Simulation summary

Task: estimate the binary-encounter-Bethe (BEB) theory on Hartree-Fock orbitals with an ωB97M-V threshold result for gaseous MoSF2 (name: difluorosulfidomolybdenum) (remark: not checked against measurements; Hartree-Fock's electronic state may differ from DFT's).
Answer: electron-impact total ionization cross section (TICS) at 10 eV 0.0388 Å², electron-impact total ionization cross section (TICS) at 12 eV 0.213 Å², electron-impact total ionization cross section (TICS) at 15 eV 1.03 Å², electron-impact total ionization cross section (TICS) at 20 eV 2.72 Å², electron-impact total ionization cross section (TICS) at 30 eV 5.52 Å² and electron-impact total ionization cross section (TICS) at 50 eV 7.99 Å²

Q: What does rev-vdW-DF2//r2SCAN+rVV10 give for the removal of one surface atom as Ru(g) on ruthenium (10-10) surface, bare before adsorption, with 17.4 × 10¹⁴ O atoms/cm² adsorbed (0.92 nm² surface cell) (remark: not checked against measurements; a rebuilt layer, which a real surface needn't reach; an upper bound; r2SCAN+rVV10's magnetism here may be an artefact)?
A: The minimum removal energy over the sites sampled, any ligands coming from the surface is 8.53 eV.